First-principles data

| compound | space group | method | calculated VBM–CBM gap [eV] |
|---|---|---|---|
| GeTaO4F | No. 85 | HSE06 | 6.19 |
| Sc6Hf2N7 | No. 225 | r²SCAN | 0.00 |